| crystal | space group | theory | remark | result | experiment |
|---|---|---|---|---|---|
| Ta-Co compound TaCo | Cmcm | r²SCAN | - | density ρ 14.15 g/cm3; mean NN distance 2.529 Å; unit cell dimension a 3.013 Å; unit-cell parameter b 9.485 Å; lattice constant c 3.939 Å; mean distance d$_{avg}$ of the 11 nearest atoms from the Co site 2.654 Å | - |
| Mg$_2$Ge$_2$P$_3$As | C2 | HSE | - | density ρ 3.313 g/cm3; mean NN distance 2.394 Å; unit cell dimension a 12.17 Å; unit-cell parameter b 5.792 Å; lattice constant c 5.832 Å; lattice parameter β (conventional cell) 118.1 deg | - |
| ScTiNO$_2$ | I2$_1$2$_1$2$_1$ | r²SCAN | - | density ρ 4.290 g/cm3; mean NN distance 1.993 Å; unit cell dimension a 5.210 Å; unit-cell parameter b 5.421 Å; lattice constant c 7.611 Å; mean distance d$_{avg}$ of the 5 nearest atoms from the Sc site 2.153 Å | - |
| Ti-Co-Ga compound TiCo$_4$Ga | F$\bar{4}$3m | r²SCAN | doubtful | density ρ 7.931 g/cm3; mean NN distance 2.488 Å; unit cell dimension a 6.664 Å; mean distance d$_{avg}$ of the 16 nearest atoms from the Ti site 2.793 Å | - |
| MgPbSeS | P1 | HSE | - | density ρ 5.338 g/cm3; mean NN distance 2.579 Å; unit cell dimension a 4.065 Å; unit-cell parameter b 7.135 Å; lattice constant c 7.693 Å; mean distance d$_{avg}$ of the 4 nearest atoms from the Pb site 2.993 Å | - |
| indium aluminum gallium telluride (In$_2$AlGaTe$_4$) | Cm | HSE | - | density ρ 5.365 g/cm3; mean NN distance 2.768 Å; unit cell dimension a 6.901 Å; unit-cell parameter b 12.61 Å; lattice constant c 6.862 Å; lattice parameter β (conventional cell) 119.9 deg | - |
| Sc-Mn-Ni-Rh compound Sc$_2$Mn$_2$Ni$_3$Rh | Fmmm | r²SCAN | - | density ρ 6.976 g/cm3; mean NN distance 2.636 Å; unit cell dimension a 6.606 Å; unit-cell parameter b 8.220 Å; lattice constant c 8.394 Å; average distance between Rh and its 8 nearest neighbours 2.653 Å | - |
| Ca4Sc6O13 | I-43m | HSE | - | density ρ 2.567 g/cm3; mean NN distance 2.040 Å; unit cell dimension a 9.381 Å; mean distance d$_{avg}$ of the 4 nearest atoms from the Sc site 1.972 Å | - |
| Hf$_2$Ti$_2$CN$_3$ | P4mm | r²SCAN | - | density ρ 9.669 g/cm3; mean NN distance 2.120 Å; unit cell dimension a 3.124 Å; lattice constant c 8.918 Å; mean distance d$_{avg}$ of the 6 nearest atoms from the Ti site 2.210 Å | - |
| TaAgCu2 | P4/mmm | r²SCAN | - | density ρ 11.81 g/cm3; mean NN distance 2.714 Å; unit cell dimension a 2.805 Å; lattice constant c 7.432 Å; mean distance d$_{avg}$ of the 12 nearest atoms from the Cu site 2.747 Å | - |
| SiW | P4/nmm | r²SCAN | - | density ρ 12.58 g/cm3; mean NN distance 2.567 Å; unit cell dimension a 3.168 Å; lattice constant c 5.577 Å; mean distance d$_{avg}$ of the 14 nearest atoms from the Si site 2.790 Å | - |
| Sc$_3$N$_2$S | Immm | r²SCAN | - | density ρ 4.014 g/cm3; mean NN distance 2.245 Å; unit cell dimension a 3.285 Å; unit-cell parameter b 4.859 Å; lattice constant c 10.10 Å; mean distance d$_{avg}$ of the 6 nearest atoms from the N site 2.322 Å | - |
| barium iron ruthenium oxide (BaFeRuO$_6$) | P312 | r²SCAN | - | density ρ 5.067 g/cm3; mean NN distance 1.953 Å; unit cell dimension a 5.039 Å; lattice constant c 5.815 Å; average distance between Ru and its 6 nearest neighbours 1.945 Å; average distance between Fe and its 6 nearest neighbours 1.854 Å | - |
| sodium aluminum hafnium oxide (NaAlHfO$_4$) | I$\bar{4}$ | r²SCAN | - | density ρ 4.299 g/cm3; mean NN distance 1.875 Å; unit cell dimension a 5.245 Å; lattice constant c 8.213 Å; mean distance d$_{avg}$ of the 4 nearest atoms from the Hf site 1.950 Å | - |
| copper tin telluride (CuSnTe$_2$) | R$\bar{3}$m | r²SCAN | - | density ρ 7.163 g/cm3; mean NN distance 2.881 Å; unit cell dimension a 4.161 Å; lattice constant c 20.29 Å; mean distance d$_{avg}$ of the 6 nearest atoms from the Cu site 2.820 Å | - |
| cadmium nitride | P$\bar{3}$m1 | r²SCAN | - | density ρ 8.018 g/cm3; mean NN distance 2.323 Å; unit cell dimension a 3.684 Å; lattice constant c 6.436 Å; average distance from the Cd site to its first coordination shell 2.413 Å | Cd3N2 (Ia-3): density 7.67 g/cm³ |